First-principles data

Pb₄SnSe₂Te₃ (space group R3m); BEEF-vdW (remark: doubtful: it includes the strain energy of another functional's geometry); formation energy: -0.45 eV atom⁻¹
YNaPb₂S₄ (space group P2/m); LAK (remark: doubtful: it includes the strain energy of another functional's geometry); formation energy: -1.42 eV atom⁻¹
Ta₅Pb₂C₃ (space group R3̄m); r2SCAN; formation energy: -0.31 eV atom⁻¹
Mg₄CuGa (space group I422); HSE06 (remark: doubtful: it includes the strain energy of another functional's geometry); formation energy: -0.12 eV atom⁻¹
SrCd₂F₆ (space group C2/m); PBEsol; formation energy: -2.71 eV atom⁻¹
Eu₂CN₂Cl₂ (space group C2/m); MACE-MPA-0 (machine-learned potential); formation energy: -1.63 eV atom⁻¹
Ti₂Co₃Zn (space group R3̄m); SevenNet-l3i5 (machine-learned potential); formation energy: -0.28 eV atom⁻¹
Zr₂SnSSe₅ (space group P3m1); LDA (remark: doubtful: it includes the strain energy of another functional's geometry); formation energy: -1.06 eV atom⁻¹
Nb₂ZrS₄Te₂ (space group P3̄m1); r2SCAN+rVV10; formation energy: -1.18 eV atom⁻¹
PdCo₃Au₃In₅ (space group P3m1); HSE06; formation energy: -0.10 eV atom⁻¹
Nb4V4Ru4Al3Ga (space group P-43m); optB88-vdW (remark: doubtful: it includes the strain energy of another functional's geometry); formation energy: -0.33 eV atom⁻¹
NbCr3C2N2 (space group C2/m); r2SCAN; formation energy: -0.30 eV atom⁻¹
C26H26Cl2N2S3 (space group P-1); PET-MAD-S 1.6+D3(BJ) (machine-learned potential); formation energy: -0.05 eV atom⁻¹
Li₂MgCl₄ (space group Cmmm); r2SCAN; formation energy: -2.11 eV atom⁻¹
Ni₉AlSn₂ (space group I4/mmm), I4/mmm order with 56% unlike pairs; GAM (remark: doubtful: it includes the strain energy of another functional's geometry); formation energy: -0.33 eV atom⁻¹
ZrTaGaC (space group P3̄m1); r2SCAN; formation energy: -0.72 eV atom⁻¹
SeOH₂ (space group Pca2₁); revTPSS (remark: doubtful: it includes the strain energy of another functional's geometry); formation energy: -0.28 eV atom⁻¹
ScIrTiSi₂ (space group C2/m); vdW-DF2 (remark: doubtful: it includes the strain energy of another functional's geometry); formation energy: -0.67 eV atom⁻¹
PtFe₂Ni₅ (space group Cmmm); r2SCAN-L (remark: doubtful: it includes the strain energy of another functional's geometry); formation energy: -0.08 eV atom⁻¹
KAgRuCl₆ (space group P312); MACE-MPA-0 (machine-learned potential); formation energy: -0.96 eV atom⁻¹
Na₂ScTiSe₄ (space group P2/m); SevenNet-0 (machine-learned potential); formation energy: -1.39 eV atom⁻¹
IrAlCoCu (space group P3m1); revTPSS (remark: doubtful: it includes the strain energy of another functional's geometry); formation energy: -0.05 eV atom⁻¹
MnNb2S4Se2 (space group P3m1), spins ferromagnetic; r2SCAN+rVV10 (remark: doubtful: it includes the strain energy of another functional's geometry); formation energy: -1.01 eV atom⁻¹
Al₄BAs₅ (space group I4̄m2); PBEsol; formation energy: -0.23 eV atom⁻¹